First-principles data

* In-site-doped In2O3 (Ia-3) with [Ta]/([Ta] + [In]) = 1.56% (4.8×10²⁰ cm⁻³), periodic array of neutral dopants, site beside 6 O, at the undoped r2SCAN lattice, a competing form, moved to the site beside 6 O, site symmetry -3: DFT (r2SCAN) (remark: not checked against measurements) relative energy with respect to the preferred configuration with site symmetry 2 0.24 eV, average distance from Ta to its nearest neighbors 2.009 Å, displacement Δr of Ta relative to the host lattice site 0.00 Å